LaScPd2Ga2 intermetallic in P-3m1, (10-10)-oriented surface, 11.5-Å-thick slab / BLYP (remark: doubtful: it includes the strain energy of another functional's geometry) / surface energy: 0.99 J/m2